Crystal; System; Theory; Remark; Slab energy in excess of the bulk crystal and free HCl at 0 K, divided by the total area of both surfaces [J/m2]; E − E_ref (ref.: bulk monoclinic P21/c with isolated HCl at 0 K) [meV per cation]
a free-standing (001) film of 6 cation layers cut from polar orthorhombic (Pca21) ZrO2; polar axis c, with 1 HCl taken up on each face per 27 Å² cell, faces named by its polarization as cut; r²SCAN+rVV10; "not checked against measurements; the film left that phase as it relaxed, and what it became depends on the search"; 0.777; 250.4